* 4H-SiC (P63mc) with Ti on 2.78% of the Si sites (1.3×10²¹ cm⁻³), periodic array of neutral dopants, site beside 4 C (quasi-cubic), at the undoped r2SCAN lattice, site symmetry 3m, no spin-orbit coupling: TASK on r2SCAN geometries (remark: not checked against measurements; another form is close in energy, and other methods may prefer it) energy of the lowest split conduction-band-edge level in the doped crystal relative to the undoped edge -0.203 eV, spectral weight of the lowest level of the split conduction band edge 55 %, doping-induced shift of the second-lowest level of the split conduction band edge 0.085 eV, fraction of conduction-band-edge spectral weight in the second lowest of the split levels 11 %, doping-induced conduction band edge shift ΔEc for the third split level from the bottom 0.216 eV, spectral weight of the third-lowest CBM-derived level 25 %
* Sc single atom + V_S(top) + V_S(bottom), nearest pair, in free-standing 1T-ZrS2 monolayer, at the transition state for passing through: r2SCAN+rVV10 (remark: the spin state depends on the k-mesh; the highest hop lies on one face, not in the crossing) Hirshfeld atomic spin moment, Sc 0.17 μ_B, spin moment of the whole cell (N↑ − N↓) 1 μ_B
* MgO (magnesium oxide), Pt_Mg, net spin 1 μB at charge +1 and 2 μB at charge 0: r2SCAN + one-dimensional multiphonon theory with HSE06 coupling (remark: the carrier changes its orbital on the way; from an extrapolated curve; other routes probably dominate; such values missed their lab check badly, and real capture can be far faster) direct multiphonon-emission cross section for valence-band hole capture at 300 K, q = 0 1.2e-21 cm²
* amorphous mixed oxide of indium, gallium and zinc in the atomic proportions 3:1:1, O atom (bonded to 3 In and 1 Zn at 2.09 to 2.30 Å), defect-free, quenched sample 7: r2SCAN with semicore states (remark: such values missed their lab check; a learned potential made the glass) ¹⁷O quadrupolar coupling constant C_Q -2.35 MHz
* clean InP(111)A-2×2, reaction AsH3(g) → AsH2* + H* (dissociative adsorption; AsH2 goes to the In atom and H to the P atom) at two bonded surface atoms (bare In and bare P), 1.80 nm² cell: transition-state theory on rev-vdW-DF2//r2SCAN+rVV10 (remark: r2SCAN+rVV10 missed its lab check on barriers) lg(r/s⁻¹) per free surface site, gas → TS, 1 Torr, 400 °C -1.5, lg(r/s⁻¹) per free surface site, gas → TS, 1 Torr, 550 °C -0.7, lg(r/s⁻¹) per free surface site, gas → TS, 1 Torr, 700 °C -0.1, log10 of the rate constant in s⁻¹ from the adsorbed state at 400 °C 6.4, log10 of the rate constant in s⁻¹ from the adsorbed state at 550 °C 7.5, log10 of the rate constant in s⁻¹ from the adsorbed state at 700 °C 8.2
* fluorine-terminated rutile GeO2(110) slab (5.6 on-top and 5.6 bridge-site F per nm²) that has adsorbed 1.9 HF per nm², 1.07 nm² cell: r2SCAN+rVV10 (remark: sensitive to the slab's thickness) Bader charge state (average net charge) of newly added F attached to 1 H -0.75 e, average F-H distance for added F with 1 bonded H neighbors 0.936 Å
* Cu2O(111) slab with 9.7 HCl per nm² adsorbed on its originally bare surface, reaction HCl(g) → HCl(surface, split or whole), 1.24 nm² cell: RPA@PBEsol//r2SCAN+rVV10 (remark: not checked against measurements; a rebuilt layer, which a real surface needn't reach) integral reaction energy at this coverage, averaged from zero coverage -1.29 eV
* monoclinic zirconia, F_O-Y_Zr pair, in its lowest form at each charge: hybrid DFT (HSE06) (remark: not checked against measurements) relaxation volume ΔV_rel of the -1 charge state, Fermi energy at the valence band edge 8.0 Å^3, relaxation volume ΔV_rel of the -1 charge state, Fermi energy at the conduction band edge 8.6 Å^3
* N2O(a) → NO(a) + N(a) on Rh(111) precovered with 1.3 hexafluoroacetylacetonato ligands/nm², 1.57 nm² cell, hfac: hexafluoroacetylacetonate: harmonic transition-state theory on RPBE//rev-vdW-DF2 (remark: the reactant is unbound in this method, so this means little) lg(k_fwd/s⁻¹) at 200 °C 9.2, lg(k_fwd/s⁻¹) at 300 °C 9.8, lg(k_fwd/s⁻¹) at 400 °C 10.2
* (0001) facet of LaF3, ligand transfer F* + Al(C2H5)3 → C2H5* + AlF(C2H5)2, which hands C2H5 to a top La atom (originally bonded to 9 F), 1.33 nm² cell: transition-state theory on ωB97M-V//r2SCAN+rVV10 (remark: r2SCAN+rVV10 missed its lab check on barriers; a higher saddle may lie on the way; a lower path may exist; the products lie above the transition state) log10 of the rate constant (s⁻¹) from the adsorbed state at 150 °C -6.5, log10 of the rate constant (s⁻¹) from the adsorbed state at 250 °C -2.9, log10 of the rate constant (s⁻¹) from the adsorbed state at 350 °C -0.4
* lone N2 molecule on free-standing 2D h-BN with a tetravacancy of one N and its three neighbours, the pore rim of 6 atoms each carrying one H: r2SCAN+rVV10 (remark: r2SCAN+rVV10 missed its lab check on the few such cases measured) energy at the top of the permeation barrier, measured from the gas-phase level 1.34 eV, physisorption energy E_phys (negative if exothermic) -0.160 eV, energy barrier Eb for crossing the membrane from the physisorption well 1.50 eV
* dissociation of adsorbed SiH3CH3 into adsorbed CH3 and SiH3 on the Co/Si-terminated CoSi(100) surface bearing 1.9 cyclopentadienyl (Cp) per nm², 1.56 nm² cell: harmonic transition-state theory on rev-vdW-DF2 (remark: this method missed its lab check on clean surfaces' barriers; it may split as it lands) lg(k_fwd/s⁻¹) at 200 °C 1.0, lg(k_fwd/s⁻¹) at 300 °C 3.0, lg(k_fwd/s⁻¹) at 400 °C 4.3
* amorphous SiBCN with 8 at.% H (Si28B24N54C8H10 model), reaction Si-C + CH3OH → Si-OCH3 + H-C of one molecule with one Si-C bond, at one 1.9 Å bond picked as typical, with the attacked Si bonded to 3 N and 1 C, and the leaving C to 2 B and 2 Si at angles of 99°, 107° and 119° to the bond: rev-vdW-DF2 on r2SCAN+rVV10 geometries (remark: barely checked against measurements; the glass is a bond-switching model; other bonds change too; this glass's gap and easiest reactions may be those of defects; probably about 0.2 eV too low, to judge by coupled cluster on molecules; the highest of 2 saddles) TS energy (relative to the isolated molecule and bare glass) 5.90 eV
* α-alumina, Au_Al, charge +2: HSE06 (partly with r2SCAN force constants) + T-matrix (remark: not checked against measurements; the defect's scattering is probably a little low; a charged defect's resonance can depend on the cell's size) lowest frequency of resonant phonon scattering, identified from phase shifts, sharp or broad 4.6 THz
* amorphous Ga2O3, Ga atom (bonded to 5 O; 3.33 Å from the defect) at an O vacancy (charge 0; the missing O was bonded to 3 Ga; nearest metals Ga at 1.4 Å, Ga at 1.7 Å, Ga at 2.5 Å, Ga at 3.3 Å and Ga at 3.4 Å): HSE06 on r2SCAN geometries (remark: such values missed their lab check; a learned potential made the glass) C_Q(⁷¹Ga) 18.9 MHz
* bare a-InGaZnO4, one impact of a neutral 5 eV H atom, incident along the normal, on a line that passes 0.86 Å from O 2.0 Å below the top and 1.02 Å from Zn 2.0 Å below the top, slab at 0 K, at the moment of the greatest force on the projectile: DFT (r2SCAN) (remark: not checked against measurements; one trajectory, not a mean; a learned potential made the glass) potential energy V (zero for the slab at rest with the projectile far away) 4.36 eV
* orthorhombic Ni2Si (dinickel silicide) (Pnma), Ti diffusion by exchange with a vacancy, on Ni's site, paired with a vacancy of Ni, axes b < a < c: DFT (r2SCAN) QB(Ti, TS) from Bader charge analysis 1.33 e, magnetic moment of Ti at the transition state 0 μ_B, relaxation volume at the saddle point 6.2 Å^3, d_min(Ti-Si) at the TS 2.45 Å, d_min(Ti-Ni) at the TS 2.50 Å
* cubic Ni3Si (trinickel silicide) (Pm-3m), Fe in solid solution, rich limits set by the pure elements or spontaneous vacancies, ignoring other compounds: PBEsol on r2SCAN geometries (remark: the same calculation in r2SCAN missed its lab check; this route is in doubt) Q (V_Ni mechanism, equilibrium, Ni-rich, from the most stable site) 3.29 eV, Si-rich equilibrium activation enthalpy of diffusion via V_Ni, with its most stable site as the zero of energy 2.09 eV
* hexagonal Re (rhenium) (P63/mmc), F_i, most stable site, F next to 4 Re, F taken from F2 gas: DFT (r2SCAN) (remark: not checked against measurements) dissolution energy neglecting zero-point vibrations 1.75 eV, dissolution energy including zero-point vibrational energy 1.82 eV
* Ta(110) with 0.8 F/nm² on the terrace, etch step *TaO + *F → TaOF(g) (the Ta is an adatom, and takes F from the terrace), 1.23 nm² cell: rev-vdW-DF2//r2SCAN+rVV10 (remark: not checked against measurements) ΔE_des of the gaseous product 5.43 eV, desorption energy of the gas-phase product from its most stable adsorbed configuration found 5.59 eV
* α-Ga2O3 (R-3c) containing 2.6×10²¹ cm⁻³ substitutional Mo on Ga sites (6.25% site fraction), periodic array of neutral dopants, at the undoped r2SCAN lattice, no spin-orbit coupling: TASK on r2SCAN geometries (remark: not checked against measurements) magnetic moment per dopant atom 3 μ_B, local magnetization on Mo 2.61 μ_B, magnetic moment on the neighbours of Mo 0.01 μ_B
* gas-phase ion-pair formation e⁻ + La(SiMe3)Cl2 → LaCl2⁻ + SiMe3⁺ + e⁻: CCSD(T)//ωB97X-D3(BJ) (remark: not checked against measurements) thermochemical onset at 0 K 7.18 eV
* hydroxyl-terminated bixbyite Y2O3(111) (3.1 bridging OH nm⁻²) with an additional 2.1 HCl nm⁻² adsorbed, reaction HCl(g) → HCl(surface, split or whole), 1.94 nm² cell: r2SCAN+rVV10 (remark: not checked against measurements; a rebuilt layer, which a real surface needn't reach) integral reaction energy at this coverage, averaged from zero coverage -2.63 eV, average reaction energy from 1.0 per nm² to this coverage -2.48 eV
* gas-phase dissociative electron attachment e⁻ + S(OH)(OtBu) → S(OH)⁻ + OtBu: CCSD(T)//ωB97X-D3(BJ) (remark: not checked against measurements) thermochemical onset at 0 K 1.26 eV